DFT results

pristine fcc Cu, pulled normal to (11-1) at 0 K with the lateral lattice held and no shear, in its smallest cell, which allows no slip, tension positive by DFT-r2SCAN → normal stress at 30% elongation 22.5 GPa